Calculated properties

Within HSE, MnAs2O4 (P42/mbc) is found to have a magnitude of the largest Mn magnetic moment within atomic spheres of 4.18 Bohr magnetons.
Within HSE, CuO15V6 (#1) is found to have a magnitude of the largest V magnetic moment within atomic spheres of 0.67 Bohr magnetons.